MgMn2Au2Sn (space group Imm2, #44) / PBEsol (remark: not the ground state; doubtful: two programs disagree under PBEsol) / excess enthalpy over a mechanical mixture of F-43m MgMn4Sn and F-43m MgAu4Sn 56.44 meV atom⁻¹